Computed values

We ran r²SCAN on an O atom (bonded to 1 In, 1 Ga and 1 Zn; 2.87 Å from the defect) at an O vacancy (charge +2; the missing O was bonded to 3 In and 1 Ga; nearest metals In at 2.2 Å, Ga at 2.4 Å, In at 2.4 Å, In at 2.6 Å and Ga at 3.4 Å) in amorphous-phase InGaZnO4 (remark: not checked against measurements; a learned potential made the glass; without the cell's charged background, about 0.2 eV higher per unit of positive charge; with the core hole its sign may differ) and found that its initial-state O 1s binding-energy shift (relative to its element's mean in the defect-free film) is -0.06 eV and its initial-state O 1s binding-energy shift (relative to the same atom without the defect) is 0.27 eV.